DFT results

Ti₂HfMg₃N₆ in C2/m by mBEEF -> formation energy -1.54 eV/atom
Ir₅Ta₃ in Amm2 by r²SCAN -> formation energy -0.63 eV/atom
ScAcK₂Se₄ in P2/m by MACE-MPA-0 (machine-learned potential) -> formation energy -1.68 eV/atom
Ti₄C₂SbP in P-6m2 by PBEsol -> formation energy -0.95 eV/atom
lithium thioindate (LiInS₂) in I4/mcm by PBEsol -> formation energy -0.79 eV/atom
Cu2ZnGeSe4 in I-4 by LDA (remark: doubtful: it includes the strain energy of another functional's geometry) -> formation energy -0.33 eV/atom
CuAg₂ in P4/mmm by r²SCAN-L (remark: doubtful: it includes the strain energy of another functional's geometry) -> formation energy 0.08 eV/atom
Sb4Se3 in R-3m by MACE-MPA-0+D3(BJ) (machine-learned potential) -> formation energy -0.22 eV/atom
Rb5CuO2Te in P4/mmm by SevenNet-l3i5 (machine-learned potential) -> formation energy -1.06 eV/atom
Ga₂ScN₃ in Imm2 by r²SCAN -> formation energy -1.01 eV/atom
InAl3As2Sb2 in Cm by PBEsol -> formation energy -0.20 eV/atom
Ir₃Ru in Pmmm by HSE06 (remark: doubtful: it includes the strain energy of another functional's geometry) -> formation energy -0.03 eV/atom
In₂Pd in I4/mcm by r²SCAN+SOC -> formation energy -0.44 eV/atom
TiTaNbC3 in P-3m1 by r²SCAN+rVV10 -> formation energy -0.87 eV/atom
ordered Mg₀.₂Cd₀.₈Se₀.₆Te₀.₄ in R3m by HSE06 -> formation energy -0.80 eV/atom
Pb₃Ge₅ in Pmm2 by BEEF-vdW -> formation energy 0.22 eV/atom
Al₄In₂Se₃S₃ in Cm by r²SCAN+rVV10 -> formation energy -0.84 eV/atom
AlPt₂Ni₂ in C2/m by PBEsol -> formation energy -0.47 eV/atom
AlB4N4P in R3m by HSE06 -> formation energy -0.69 eV/atom
PbNa₂K₂O₄ in C2/m by r²SCAN -> formation energy -1.38 eV/atom
Ga₂SeTeS in Cc by BLYP (remark: doubtful: it includes the strain energy of another functional's geometry) -> formation energy -0.48 eV/atom
strontium orthosilicate (Sr₂SiO₄) in P2₁/m by MACE-MPA-0 (machine-learned potential) -> formation energy -3.12 eV/atom; vs lab value: Sr2SiO4 (phase not stated): formation enthalpy -2304.5 kJ/mol (298 K)
BiAuOSe in P4/nmm by r²SCAN+D3(BJ) -> formation energy -0.60 eV/atom
Ag₃Au₂ in Immm by r²SCAN -> formation energy -0.07 eV/atom
PbHg₄Se₄Te in Imm2 by r²SCAN -> formation energy -0.24 eV/atom
ScMgB₄ in Pmmm, 1 + 1 superlattice by PET-MAD-S 1.6 (machine-learned potential) -> formation energy -0.57 eV/atom
InPdCu in C2/m by AM05 (remark: doubtful: it includes the strain energy of another functional's geometry) -> formation energy -0.27 eV/atom
GaAl₅ in Cmmm by PBEsol -> formation energy 0.01 eV/atom
ordered InTe₀.₅Se₀.₅ in P-6m2 by RPA@r²SCAN -> formation energy -0.49 eV/atom
Zr₂ScZn in P4mm by LDA -> formation energy -0.18 eV/atom
IrVGe in F-43m by PET-OMat-S (machine-learned potential) -> formation energy -0.44 eV/atom
CoGeN2 in P63/mmc by RPA@r²SCAN -> formation energy 0.56 eV/atom